[DFT (r2SCAN)] FeNi12Ge3 (P4/mmm): average energy of a set of vacancies = 1.23 eV